An In atom (with a share of the trapped electrons; neighbours O at 2.22, 2.32 and 2.52 Å; nearest metal Zn at 3.06 Å; 3.89 Å from the defect) at interstitial H (charge -1; as a hydroxyl; nearest metals Zn at 2.4 Å, Ga at 2.4 Å, Ga at 2.8 Å, Ga at 3.4 Å and Ga at 3.6 Å) in amorphous InGaZnO4 (cooled at 270 K/ps) was studied in LAK on r2SCAN geometries (remark: such values missed their lab check, which had only other elements; a learned potential made the glass; metals trap two of the electrons, and in HSE06 such forms are almost never as stable as charge +1; includes a lasting rearrangement of the glass), where its ¹¹⁵In C_Q equals -273 MHz and its η_Q equals 0.50.